- Ru(CH<sub>3</sub>C(CH)C(CH<sub>2</sub>)CH<sub>3</sub>) adspecies on (10-11)-oriented Ru: rev-vdW-DF2 d<sub>min</sub>(Ru_ads-Ru_surf) 2.41 Å, minimum adsorbate–surface C–Ru distance 2.06 Å, minimum adsorbate–surface H–Ru distance 1.88 Å, length of the C–H bond in the adsorbed state 1.19 Å, maximum C-C bond length within the adsorbate 1.52 Å, d<sub>max</sub>(Ru-C) within the adsorbate 2.28 Å
- Si atom at an interstitial site inside a suspended 2H-MoS<sub>2</sub> monolayer: dielectric-dependent range-separated hybrid r2SCAN favored charge state with the Fermi energy at the gap centre 0.00 e, q<sub>max</sub> (stable charge states) 1 e, q<sub>min</sub> (stable charge states) -1 e
- bcc W(110)/fcc Cu(111) interface with 15.1 O atoms/nm², bottom layer named first, 14:18 surface-cell coincidence, residual strain ≤ 1.3%, close-packed rows at 6° to those of the preceding crystal: LAK + Landauer transport (remark: the same calculation in r2SCAN missed its lab check on sharp joins of pure metals; an idealized interface) Sharvin-corrected specific resistance 6.78 fΩ m², R̄ (incident from bottom W) 82.0 %, electron reflection coefficient R (mean), top Cu side incidence 88.7 %, Landauer–Büttiker conductance per unit area 0.1260 ×10¹⁵ S/m²
- bcc Mo(110) / 4 atomic planes of fcc Ir(111) / bcc Mo(110) junction, films in order from the bottom, supercell of 14/15/14 surface cells, strained ≤ 1.5% to match, close-packed rows of each film at 11° then 11° to those of the film below: RPBE (remark: the same calculation in r2SCAN missed its lab check; an idealized interface) thermodynamic work of adhesion, Ir/upper Mo interface 4.39 J/m^2
- thermal ALD cycle MoF<sub>5</sub>/purge/1,3-cyclohexadiene/purge for Mo growth on Mo(110), doses: 10 Pa for 2 s then 100 Pa for 10 s, with 5 s purges, chd: 1,3-cyclohexadiene: a mean-field microkinetic model on optB88-vdW//rev-vdW-DF2 (worse than guessing on published processes) (remark: this model missed its lab check; no growth of Mo; that may be false, as this functional puts deposition too far uphill; not yet steady) net Mo GPC at 100 °C 0.011 atoms/nm²
- the Σ31 (651)[-111] symmetric tilt grain boundary in bcc W: GGA-PBEsol (remark: not checked against measurements) ideal work of separation 5.26 J/m^2
- adsorbate-free Si(001)-(2×1) strained biaxially by −1.5% in the surface plane, reaction N (adatom) + Si (top layer) → N (top layer) + Si (adatom) (an adatom's exchange into the top layer), periodic surface cell, 2.29 nm²: RPBE//r2SCAN+rVV10 (remark: not checked against measurements) reaction energy 0.39 eV, reaction energy into the product at the optimal site identified 0.24 eV
- tetragonal STO, Al<sub>Ti</sub> center, charge -1, atom: O with 1 Ti at 1.92 Å, 1 Al at 1.93 Å and 4 Sr at 2.69 to 2.77 Å, 1.9 Å from the defect: HSE06 ΔSCF on r2SCAN geometries (remark: such values missed their lab check) O 1s core-level shift relative to the same site in the perfect crystal -0.08 eV, O 1s XPS chemical shift vs. the mean of all oxygen sites in the defect-free crystal -0.07 eV